Within DFT-r2SCAN, substitutional Sn on the Sb site (site 4 of 7) in AlGa5InSb7 (No. 8) (on 1 of 21 sublattice sites) (remark: doubtful) is found to have a substitution energy of 0.68 eV.

Within DFT-r2SCAN, NiCoTi2Si2 (010) (No. 26) (6.9 Å thick film) is found to have a density of states within about 0.2 eV of the Fermi level of 0.824 states/eV per atom.

Within rSCAN, the (100) surface of AcZnAsO (P4/nmm) (8.3 Å film) is found to have an electron affinity of 2.40 eV.

CdSiN2 (010) (No. 33) (16.7 Å thick film) was studied in HISS, where its calculated band gap equals 3.37 eV.

Within DFT-r2SCAN, TiZr4O5 (No. 12) is found to have an energy of mixing from TiO and ZrO in the C2/m structure of 24.65 meV/atom.

Within DFT-HSE06, a neutral missing Br atom in BaBr2F8 (No. 82) (44-atom supercell) is found to have a calculated gap between filled and empty levels of 0.039 eV, a net spin moment of the cell of 3 μB and a largest spin moment on one atom of 0.625 μB.

Sn6AgAu2Pd3 (100) (No. 12) (13.2 Å thick film) was studied in DFT-HSE06 (remark: doubtful), where its density of states within about 0.2 eV of the Fermi level equals 0.299 states/eV per atom.

Within rev-vdW-DF2, Au2Sb (P63/mmc) is found to have a density of states within about 0.2 eV of the Fermi level of 0.334 states/eV per atom.